Computed values

With r2SCAN+rVV10, we obtain for P6̄m2 MoP(101̄0) deposited on P4₂/nmc ZrO₂(001) a shortest nearest-neighbour distance across the interface of 1.65 Å and an interfacial dipole energy of 0.77 eV.

With hybrid DFT (HSE06), we obtain for platinum contact on GaN, Pt(001)/GaN(0001), with antimony on the nitrogen site at the interface (1.42×10¹⁴ cm⁻²) (remark: a nearly equal site gives another shift; carriers limit the shift; a coarse k-mesh; a lone dopant may differ; an idealized interface; the same calculation in r2SCAN failed its lab check on Si and Ge) an electron barrier change due to interface doping, ΦBn(doped) − ΦBn(clean) of -1.07 eV.

With a dielectric-dependent hybrid with spin–orbit coupling, we obtain for the KNbₓSb₁₋ₓO₃ (x = 0.75)/BaₓPb₁₋ₓSnO₃ (x = 0.5) heterojunction, pseudomorphic on KNb₀.₇₅Sb₀.₂₅O₃(001) (remark: this method failed a lab check: barrier for electrons) a barrier height for electrons going from the first layer to the second layer of 0.208 eV.

Calculations on Si(110)/SiO₂ interface with interstitial Cu, graded model (1.59×10¹⁴ cm⁻²) with hybrid DFT (HSE06) (remark: another sort of site lies lower; a nearly equal site gives another shift; an idealized interface; this method failed its lab check) yield a segregation energy from bulk Si of -0.02 eV.

With r2SCAN+rVV10, we obtain for P4/mmm FeNi(001) deposited on I222 Ag₂BaSnS₄(001) (remark: this method failed a lab check: work of separation) an interfacial work of separation of 2.15 J m-2.

With DFT (r2SCAN), we obtain for NiGe deposited on Cd₂SeTe(110) an interfacial energy γ of 1.07 J m-2.

With r2SCAN+rVV10, we obtain for Au(111)/Nb₂O₅(100) an equilibrium interfacial distance d0 of 2.50 Å.

Calculations on a-SiO₂ with a Ta₃Ir metal gate with DFT (r2SCAN) (remark: a learned potential made the glass) yield an effective work function of 4.037 eV and a workfunction of the detached gate metal of 4.135 eV.

Calculations on the In₀.₁₂₅Al₀.₅Ga₀.₃₇₅As₀.₉₃₇₅P₀.₀₆₂₅/GaAs heterojunction, pseudomorphic on GaAs(001) with HSE06 with spin–orbit coupling yield a barrier height for electrons going from the first layer to the second layer of -0.305 eV, a barrier height for holes going from the first layer to the second layer of -0.275 eV, a calculated band gap Eg of the first layer of 1.885 eV and a calculated band gap Eg of the second layer of 1.304 eV.

Calculations on the P3̄m1 PtS₂(0001)/Fm3̄m LiI(100) interface with r2SCAN+rVV10 with HSE06 band edges yield a barrier height for holes going from the film to the substrate of 0.46 eV and a barrier height for electrons going from the substrate to the film of -3.30 eV.

With r2SCAN+rVV10 with dielectric-dependent hybrid r2SCAN band edges, we obtain for the Fm3̄m ScN(100)/P6₃mc GaN(101̄0) interface (remark: this method missed its lab check) a barrier height for holes going from the film to the substrate of 1.60 eV and a barrier height for electrons going from the substrate to the film of -1.19 eV.

With r2SCAN+rVV10, we obtain for Zn(0001)/AlF₃(101̄0) (remark: this method failed a lab check: a work of adhesion's change between two substrates) an interfacial work of separation of 0.17 J m-2, a Wad (capped at 2γ_metal) of 0.17 J m-2 and a Young–Dupré contact angle of 135 deg.

Calculations on crystalline Al3W on amorphous Al2O3 with 2 O/nm² between them with DFT (r2SCAN) (remark: a learned potential made the glass; this method failed its lab check) yield an effective work function of 3.974 eV.

With r2SCAN+rVV10 with HSE06 band edges, we obtain for P6₃/mmc Dy(101̄0)/Fddd Ag₂SO₄(111) (remark: this method failed a lab check: a barrier's change between two metals on one substrate; 4f levels left out) a Schottky barrier height for electrons of 0.67 eV and a Schottky barrier height for holes of 2.49 eV.

With r2SCAN+rVV10, we obtain for Fd3̄m LaNi₂(100) deposited on P4₃2₁2 ZnP₂(001) (remark: this method failed a lab check: work of separation) an interfacial work of separation of 2.18 J m-2.

Calculations on Fm3̄m Al(100) deposited on P6₃/m AcCl₃(101̄1) with r2SCAN+rVV10 yield a shortest nearest-neighbour distance across the interface of 2.51 Å and an interfacial dipole energy of -0.10 eV.

With r2SCAN+rVV10, we obtain for Pbcn Mo₂C(010) deposited on P6₃mc GaN(101̄0) (remark: this method failed a lab check: work of separation) an interfacial work of separation of 3.08 J m-2.

With r2SCAN+rVV10, we obtain for Pca2₁ ZrO₂(210) deposited on P6₃/mmc Ti(0001) (remark: an idealized interface; this method failed its lab check) a relaxed-ion inverse interface capacitance of -0.6 m²/F and a relaxed-ion equivalent oxide thickness change ΔEOT of -0.2 Å.

With r2SCAN+rVV10, we obtain for R3m GeTe(112̄0) deposited on P3̄m1 Sm₂O₂S(0001) an interfacial work of separation of 0.52 J m-2, a shortest nearest-neighbour distance across the interface of 1.97 Å and an interfacial dipole energy of 1.01 eV.

With r2SCAN+rVV10, we obtain for Rh(111)/AlF₃(101̄0) (remark: this method failed a lab check: a work of adhesion's change between two substrates) an interfacial work of separation of 0.26 J m-2, a Wad (capped at 2γ_metal) of 0.26 J m-2 and a Young–Dupré contact angle of 155 deg.

With DFT (r2SCAN), we obtain for Sn in place of Si at the interface of CoSi2(001) on Si(001), with half a plane of Co (0.84×10¹⁴ per cm²) (remark: an idealized interface; this method failed its lab check) an electron barrier change due to interface doping, ΦBn(doped) − ΦBn(clean) of -0.02 eV.

With r2SCAN+rVV10, we obtain for Ag(111) on Al-ended Ta2AlC(0001) (211 MAX structure) an interfacial work of separation of 2.70 J m-2, a Wad (capped at 2γ_metal) of 2.48 J m-2, a Young–Dupré contact angle of 0 deg and an equilibrium interfacial distance d0 of 2.22 Å.

With r2SCAN+rVV10 with HSE06 band edges, we obtain for F-43m InP(110) on I-42d CuAlSe2(101) a barrier height for holes going from the film to the substrate of 0.04 eV and a barrier height for electrons going from the substrate to the film of -0.88 eV.

With DFT (r2SCAN), we obtain for LaB₆ deposited on AlSb(110) an interfacial energy γ of 1.33 J m-2.

Calculations on Te_As at the interface of Al(001) with As-terminated GaAs(001) (1.56×10¹⁴ cm⁻²) with DFT (r2SCAN) (remark: an idealized interface; this method failed its lab check on Si and Ge) yield an electron barrier change due to interface doping, ΦBn(doped) − ΦBn(clean) of -0.29 eV.

Calculations on F4̄3m Li₂AgSb(110) deposited on Pnma Sb₂Se₃(100) with r2SCAN+rVV10 yield an interfacial work of separation of 0.46 J m-2, a shortest nearest-neighbour distance across the interface of 2.42 Å and an interfacial dipole energy of -0.89 eV.

Calculations on Fm3̄m Pd(111) deposited on P3̄m1 Sb₂Te(0001) with r2SCAN+rVV10 yield an interfacial work of separation of 2.21 J m-2, a shortest nearest-neighbour distance across the interface of 2.46 Å and a work function of the film minus that of the substrate of 0.90 eV.

With r2SCAN+rVV10, we obtain for AgMg(110)/Ta-terminated Ta₂N(0001) an interfacial work of separation of 3.07 J m-2, a Wad (capped at 2γ_metal) of 2.18 J m-2, a Young–Dupré contact angle of 0 deg and an equilibrium interfacial distance d0 of 2.43 Å.

Calculations on CaBi₂ deposited on diamond(001) with DFT (r2SCAN) yield an interfacial energy γ of 4.02 J m-2.

Calculations on I4/mmm In(101) on Pmn21 AgCu2PS4(010) with r2SCAN+rVV10 yield a shortest nearest-neighbour distance across the interface of 2.71 Å and an interfacial dipole energy of -0.52 eV.

With r2SCAN with hybrid band edges, we obtain for a GaN channel with an a-Zr₀.₈Zn₀.₂O₁.₈ dielectric (remark: a learned potential made the glass; this method failed a lab check: barrier for electrons) an electron injection barrier of 1.496 eV.

With r2SCAN+rVV10 with HSE06 band edges, we obtain for Fm3̄m ErAs(100)/F4̄3m ZrCoBi(100) (remark: this method failed a lab check: a barrier's change between two metals on one substrate; 4f levels left out) a Schottky barrier height for electrons of 0.64 eV and a Schottky barrier height for holes of 0.65 eV.